First-principles data

According to r2SCAN meta-GGA, Sr3Rh4Ge4 [I-43m] has a formation energy from the elements of -0.79 eV/atom.
At the r2SCAN meta-GGA level, CrRhPt2 [I-4m2] shows a DOS at E<sub>F</sub> of 1.06 per eV per atom.
At the r2SCAN meta-GGA level, YCu [Cmcm] shows an EFG V<sub>zz</sub> (Y) of 3.24 ×10²¹ V/m², a (V<sub>xx</sub> − V<sub>yy</sub>)/V<sub>zz</sub> at the Y site of 0.41, an EFG V<sub>zz</sub> (Cu) of -5.17 ×10²¹ V/m², a (V<sub>xx</sub> − V<sub>yy</sub>)/V<sub>zz</sub> at the Cu site of 0.18, a magnitude of e²qQ/h at the Cu site of 27.5 MHz and a highest ν<sub>NQR</sub>(Cu) of 13.8 MHz.
At the r2SCAN+rVV10 level, Sr<sub>6</sub>Ge<sub>2</sub>ON [Fm-3m, cubic] shows a ħω_p of 2.32 eV, an rms Fermi velocity ⟨v_F²⟩^(1/2) of 3.16 ×10⁵ m/s and a figure of merit ρ<sub>0λ</sub> of 33.3 ×10⁻¹⁶ Ω m².
According to r2SCAN meta-GGA, Y2MnCo2 [Immm] has an avg. Bader vol. (Y) of 16.3 Å³, an avg. Bader vol. (Mn) of 19.2 Å³ and an avg. Bader vol. (Co) of 21.1 Å³.
At the r2SCAN+rVV10 level, holmium(III) bromide [C2/m, monoclinic] shows a hole effective mass at 3 degrees from the direction perpendicular to the ab plane of 0.75 mₑ, a m* of holes at 3° from the a-axis of 3.2 mₑ and a m*<sub>h</sub>,b of 6.5 mₑ.
According to r2SCAN+rVV10, Hf<sub>3</sub>Te<sub>4</sub>S<sub>2</sub> [P3m1, trigonal] has an avg. Bader vol. (Hf) of 13.9 Å³, an avg. Bader vol. (Te) of 37.5 Å³ and an avg. Bader vol. (S) of 29.6 Å³.
According to HSE06 hybrid DFT, LiNd3SiS7 [P63] (remark: 4f levels left out) has a calculated E<sub>g</sub>^dir of 2.85 eV.